Simulation summary

the P21/c monoclinic phase of HfO2 with In dopants at 6.25% of cation sites and charge-neutralizing O vacancies at 1.56% of sites (clamped to the polar phase's (111) plane at 0% biaxial strain, in its own lowest orientation, one quasi-random Hf30In2O63 cell) was studied in DFT-LDA (remark: not checked against measurements), where its mean static permittivity (at fixed strain) equals 23.9, its static permittivity normal to the film (at fixed strain, with its long axis at about 55° to the film's normal, its twofold axis at about 55° to the film's normal and the normal within its acute angle) equals 20.3, its mean optical permittivity equals 4.93, its lowest principal static permittivity (at fixed strain) equals 15.5, its middle principal static permittivity (at fixed strain) equals 21.4 and its highest principal static permittivity (at fixed strain) equals 34.8. FC6H4NH2 adsorbed on bare Cu(111) surface (0.88 nm² cell) was studied in r2SCAN+rVV10, where its shortest distance from the molecule's N to the surface's Cu equals 2.19 Å and its net Bader charge of the adsorbed molecule equals 0.04 e. Within HSE06 on r2SCAN geometries, an In atom (bonded to 5 O; 3.59 Å from the defect) at an O vacancy holding two H (charge +2; as one H on metal and a hydroxyl; the missing O was bonded to 3 In and 1 Zn; nearest metals In at 2.0 Å, In at 2.5 Å, In at 2.6 Å, Zn at 2.6 Å and In at 3.6 Å) in amorphous InGaZnO_x (In/Ga/Zn molar ratio 5/1/3) (remark: such values missed their lab check, which had only other elements; a learned potential made the glass; the sign means little, as η is near 1) is found to have a quadrupole coupling C_Q of ¹¹⁵In of 196 MHz. Ba3Cd2As4 (space group C2/m) (r2SCAN structure, axes b < c < a) was studied in PBEsol + Boltzmann transport with a constant mean free path (remark: not checked against measurements; without dispersion, so weakly bound layers or chains may lie too far apart; its Fermi surface is small, so slight doping could change this greatly; it has a gap, or nearly one, in some functional, so may be no metal), where its transverse orbital magnetoresistance Δρ/ρ (averaged over three axes, with field times mean free path at 100 T nm) equals 7.7 %, its transverse orbital magnetoresistance Δρ/ρ (averaged over three axes, with field times mean free path at 1000 T nm) equals 170 %, its longitudinal orbital magnetoresistance Δρ/ρ (averaged over three axes, with field times mean free path at 100 T nm) equals 5.2 % and its longitudinal orbital magnetoresistance Δρ/ρ (averaged over three axes, with field times mean free path at 1000 T nm) equals 67 %. Within BEEF-vdW on rescaled rev-vdW-DF2 geometries, substitutional Ru at the Ni site 1.7 Å below the Ni/Si-terminated NiSi(111) surface (axes b < a < c) (remark: the same calculation in rev-vdW-DF2 missed its lab check on pure metals) is found to have a substitution energy (Ru taken from solid Ru, Ni returned to ferromagnetic solid Ni) of -0.16 eV and a segregation energy (from the like site 4.0 Å deep, negative if this site is favored) of -0.18 eV. The reaction Ru(tmm)(CO)3 → Ru(tmm)(CO)2* + CO (Ru(tmm)(CO)3 = tricarbonyl(trimethylenemethane)ruthenium) at a full inhibitor layer of bis(dimethylamino)dimethylsilane (bound by SiMe2(NMe2)2 + H* → SiC4H12N* + C2H7N; 1.7 per nm²), less one molecule per cell, on a-HfO2 slab with 6.7 surface OH per nm² (1.19 nm² cell) was studied in rev-vdW-DF2//r2SCAN+rVV10 (remark: not checked against measurements; one patch of a glass that a learned potential made), where its reaction energy (from the separated reactants to the adsorbed products) equals 0.23 eV and its reaction energy (from the separated reactants to the separated products) equals 0.66 eV. One HF molecule in a-SiO2 with OH:Si = 1:6 (Si36O75H6 cell) (at one cell's bottleneck, in a ring of 13 Si and 13 O atoms, centred 2.08 Å from the nearest atom of the undisturbed glass, closest contact H to O 1.59 Å) was studied in r2SCAN on r2SCAN+rVV10 geometries (remark: not checked against measurements; the glass is a bond-switching model), where its barrier to permeation (highest point of the easiest path through the glass, relative to the free gas) equals 0.10 eV and its barrier to diffusion (highest point of the easiest path through the glass, relative to the lowest site) equals 0.63 eV. Within r2SCAN+rVV10, the etch step (*N)2SiF2 + H2O(g) → (*N)SiF2(OH) + *NH (H2O breaking the Si-N back bond; once the site has reacted with 1 HF) on amorphous Si3N4 with 4.3 F and 4.3 NH per nm² (at a site where one Si atom starts bonded to F at 1.58, F at 1.58, N at 1.73, N at 1.74 Å, 1.16 nm² cell) (remark: its edge-sharing tetrahedra may be unusually reactive; one patch of a glass that a learned potential made; one site of one small amorphous model; the surface is metastable, as it has a lower form) is found to have a length of the new Si-O bond in the product of 1.62 Å and a length of the new N-H bond in the product of 1.01 Å. Within rev-vdW-DF2, Ru(C2H5)* on Ru(10-11) (remark: this method missed its lab check) is found to have a formation energy (against Ru(s), CH4(g) and H2(g)) of 1.28 eV. Within ωB97X-D3(BJ), the saddle point for the gas-phase Nb(CH3)3Cl2 + Si2H6 → NbH(CH3)2Cl2 + CH3SiH2SiH3 ligand-exchange reaction (singlet path) is found to have a Nb-C distance (breaking bond) of 2.32 Å, a Nb-C Mayer bond order (breaking bond) of 0.68, a Si-H distance (breaking bond) of 1.61 Å, a Si-H Mayer bond order (breaking bond) of 0.43, a Nb-H distance (forming bond) of 1.84 Å and a Nb-H Mayer bond order (forming bond) of 0.43. Within PBEsol + Landauer transport, the Rh/Rh via interface, fcc (001) on both sides, with 6.9 O atoms/nm² at the interface (listed from the bottom up, close-packed rows parallel) (remark: the same calculation in r2SCAN missed its lab check on sharp joins of pure metals; an idealized interface; a lower structure may exist) is found to have a specific resistance of 0.309 fΩ m², a mean electron reflection probability of 42.1 % and a Landauer conductance per area of 1.362 ×10¹⁵ S/m². Within transition-state theory on rev-vdW-DF2//r2SCAN+rVV10, the reaction O-H* + HfCl4 → O-HfCl3* + HCl at a full inhibitor layer of butylphosphonic acid (bound by BuPO3H2 + OH* → PC4H10O3* + H2O; 4.5 per nm²), less one molecule per cell, on hydroxylated monoclinic ZrO2(-111) with 4.5 bridging OH nm⁻² (1.33 nm² cell, gas at 10 Pa) (remark: not checked against measurements; from a constrained structure, not a true saddle; other bonds change too; the reference layer relaxed to a lower form; the separated products may be too high; the true top may be higher; with estimated vibrations) is found to have a log10 of the net rate per site in s⁻¹, ignoring competing reactions (150 °C) of -7.2, a log10 of the net rate per site in s⁻¹, ignoring competing reactions (250 °C) of -5.9 and a log10 of the net rate per site in s⁻¹, ignoring competing reactions (350 °C) of -5.0. Within TASK on r2SCAN geometries, InGaZnO4 (R3m) with Zr on 11.1% of the Ga sites (1.4×10²¹ cm⁻³) (crystal with Ga and Zn in separate layers, periodic array of neutral dopants, at the undoped r2SCAN lattice, no spin-orbit coupling) (remark: the same calculation in HSE06 missed its lab check) is found to have an optical effective mass along c (undoped host with as many electrons in rigid bands) of 0.557 m_e and an optical effective mass perpendicular to c (undoped host with as many electrons in rigid bands) of 0.444 m_e. Within DD-r2SCAN, the complex formed by substitutional N on the O site and the H interstitial in cubic yttria (space group Ia-3, No. 206) (in its lowest form at each charge) (remark: the pair may not be bound; not checked against measurements) is found to have a relaxation volume (charge +3, Fermi level at the valence band top) of 9.7 Å³ and a relaxation volume (charge +3, Fermi level at the conduction band bottom) of 23.7 Å³. the reaction Al(acac)(CH3)* → Al(acac)* + CH3* on Mo(321) (acac: acetylacetonate) was studied in RPBE//rev-vdW-DF2 (remark: this method puts whole depositions too far uphill), where its reaction energy (each species adsorbed separately) equals -0.68 eV. wurtzite GaN with Lu on 16.7% of the cation sites ((0001) film at -1% biaxial strain, one quasi-random Ga40Lu8N48 cell) was studied in DFT-LDA (remark: not checked against measurements), where its longitudinal sound speed along c at open circuit equals 6.76 km/s. Within RPBE, Mo3Al8 (space group C2/m, No. 12) (remark: not checked against measurements; it has a gap in HSE06, so may be no metal) is found to have a product ρλ of resistivity and mean free path (constant mean free path, xx, along a) of 349 ×10⁻¹⁶ Ω m², a product ρλ of resistivity and mean free path (constant mean free path, yy, along b) of 628 ×10⁻¹⁶ Ω m², a product ρλ of resistivity and mean free path (constant mean free path, zz) of 427 ×10⁻¹⁶ Ω m², a product ρλ of resistivity and mean free path (constant mean free path, xz) of -40.0 ×10⁻¹⁶ Ω m² and a product ρλ of resistivity and mean free path (constant mean free path, averaged over directions) of 437 ×10⁻¹⁶ Ω m². an isolated pair of neutral B atoms (lowest electronic state found, head-on collision, by centre-of-mass energy) was studied in scalar-relativistic PBE0 (remark: not checked against measurements), where its distance of closest approach (at 1 eV) equals 1.144 Å, its distance of closest approach (at 3 eV) equals 1.088 Å, its distance of closest approach (at 10 eV) equals 0.956 Å, its distance of closest approach (at 30 eV) equals 0.730 Å, its distance of closest approach (at 100 eV) equals 0.4661 Å and its distance of closest approach (at 300 eV) equals 0.2988 Å. Within DD-PBE0 on HSE06 geometries, substitutional Rh on the Ga site in IGZO (InGaZnO4) (space group P2/m, No. 10) (Ga and Zn ordered in rows, charge +1, spin 1/2, about Cs symmetry, nucleus: Ga with 4 O at 1.88 to 1.91 Å, 3.15 Å from the atom with the most spin) is found to have a net spin on the atom (in its Voronoi cell) of -0.001 electrons. Within HSE06 hybrid DFT, substitutional Co on the Al site in cubic aluminum phosphide (remark: this method missed its lab check on levels) is found to have an emission width at 300 K (electron capture at charge 0) of 0.25 eV. Within r2SCAN+rVV10, polar o-ZrO2 with 6.25% of the cations replaced by La and 1.56% of the O sites left vacant as compensation ((001) film at 0% biaxial strain, one quasi-random Zr30La2O63 cell) is found to have a volume per cation site of 34.57 Å³, a mean polar displacement of the anions from their fluorite sites of 0.275 Å and a mean in-plane stress (positive if tensile) of 0.0 GPa. Within r2SCAN + Boltzmann transport with a constant mean free path, In3La (space group Pm-3m, No. 221) (r2SCAN structure) (remark: not checked against measurements) is found to have a transverse orbital magnetoresistance Δρ/ρ (averaged over three axes, with field times mean free path at 100 T nm) of 2.0 %, a transverse orbital magnetoresistance Δρ/ρ (averaged over three axes, with field times mean free path at 1000 T nm) of 42 %, a longitudinal orbital magnetoresistance Δρ/ρ (averaged over three axes, with field times mean free path at 100 T nm) of 1.5 % and a longitudinal orbital magnetoresistance Δρ/ρ (averaged over three axes, with field times mean free path at 1000 T nm) of 25 %. Within HSE06 on r2SCAN geometries, an In atom (bonded to 5 O; 3.98 Å from the defect) at an O vacancy (charge +2; the missing O was bonded to 2 In and 2 Zn; nearest metals Zn at 2.5 Å, Zn at 2.5 Å, In at 2.5 Å, In at 3.0 Å and Zn at 3.1 Å) in amorphous InGaZnO_x (In/Ga/Zn molar ratio 2/1/3) (remark: such values missed their lab check, which had only other elements; a learned potential made the glass) is found to have a quadrupole coupling C_Q of ¹¹⁵In of 274 MHz. Ru(acac)3 adsorbed on Al-terminated RuAl(100) (acac: acetylacetonate) was studied in detailed balance with unit sticking on r2SCAN+rVV10//rev-vdW-DF2 (remark: the same calculation in rev-vdW-DF2 missed its lab check on binding energies), where its log10 of the desorption rate constant in s⁻¹ (200 °C) equals -14.5, its log10 of the desorption rate constant in s⁻¹ (300 °C) equals -8.2 and its log10 of the desorption rate constant in s⁻¹ (400 °C) equals -3.7. Si3Ge (P-4m2) at a substitutional C doping level of 1.5×10²¹/cm³ (12.5% of Ge positions) (ordered alloy, periodic array of neutral dopants, at the undoped r2SCAN lattice, no spin-orbit coupling) was studied in r2SCAN meta-GGA (remark: not checked against measurements), where its dopant scattering potential for electrons (rms matrix element times cell volume, between states 1.14 Å⁻¹ apart and 0.20 eV from the band edge) equals 5 eV Å³. Within DFT-LDA, wz-GaN with a cation-site Er concentration of 50% (stress-free, one quasi-random Ga24Er24N48 cell, single domain) (remark: the same calculation in r2SCAN+rVV10 missed its lab check; uncertain, as one strain is very soft) is found to have a piezoelectric constant d33 of 42.1 pm/V, a piezoelectric constant d31 of -18.3 pm/V and a piezoelectric constant d15 of -2.3 pm/V. a 5-layer stack of WS2 in AbA BcB CbC BcB CbC stacking (sites lettered from the bottom, anions in capitals) was studied in r2SCAN+rVV10 (remark: not checked against measurements), where its calculated band gap equals 1.2 eV. one Ir atom on free-standing monolayer h-BN with a single N vacancy (at the transition state for passing through) was studied in r2SCAN+rVV10, where its height above the sheet's mid-plane equals -0.23 Å, its Bader charge of Ir equals -1.64 e, its Hirshfeld moment of Ir equals 0.00 μB, its net spin moment equals 0 μB, its shortest Ir-B distance equals 1.83 Å and its deformation energy of the sheet equals 4.23 eV. CH3NH2 adsorbed on the (10-12) facet of NbSi2 with Si as the terminating layer was studied in rev-vdW-DF2 (remark: the surface itself rearranges), where its zero-point energy change on adsorption equals 0.09 eV, its net Bader charge on the adsorbate equals 0.05 e, its work function change on adsorption (one adsorbate per 1.53 nm²) equals -0.66 eV and its highest harmonic wavenumber of the adsorbate equals 3400 cm-1. Within r2SCAN meta-GGA, the bcc Mo(110) / 3.5 O atoms per nm² / bcc W(110) junction (listed from the bottom up, strained by up to 0.3%, close-packed rows parallel) (remark: this method missed its lab check; an idealized interface) is found to have a work of separation (at the weakest cut) of 4.66 J/m². Within HSE06 ΔSCF on r2SCAN+rVV10 geometries, an O atom (in ClMoO2; bonded to Mo, and to Ga of the surface) of the adsorbed product of the step MoO2Cl2 → MoO2Cl* + Cl* on clean (010) surface of β-Ga2O3 (coverage 0.73 per nm²) (remark: its lab check passed, but had no case like this; the surface is metastable, as it has a lower form; the product may have lower forms) is found to have a core-level O 1s binding energy (from the vacuum level of the adsorbate-free surface, calibrated to one measured line) of 537.02 eV and a core-level O 1s binding-energy shift (relative to the substrate's own line) of 0.73 eV. Within ωB97M-V/SMD//B3LYP-D4, the first transition state in the aqueous cleavage of the Hf-O bond of Hf(OH)3-OTi(OH)3 (a cluster model of doped or mixed HfO2) by H3PO4 (3 further explicit waters, etchant at 1 mol/L, a path on which the metal first binds the new group; at this point: Hf-O forms) is found to have a Hf-O Wiberg bond order (bond to the leaving group) of 0.74, an intrinsic atomic orbital charge on the central Hf of 1.81 e, an intrinsic atomic orbital charge on the leaving O of -0.77 e and a Hf-O Wiberg bond order (forming bond) of 0.05.